Calculated properties

compound; space group; case; theory; result
Sn2Te2Se; Cmc21; -1.5% uniaxial strain along [100]; PET-MAD-S 1.6 (machine-learned potential); "energy relative to the unstrained cell 0.860 meV/atom; uniaxial stress, positive in tension -0.584 GPa"
ordered Zn0.2Cd0.2Hg0.6S0.4Te0.6; #6; +1% biaxial strain in the (001) plane; PBEsol; "energy relative to the unstrained cell 1.356 meV/atom; mean in-plane stress, positive in tension 0.796 GPa"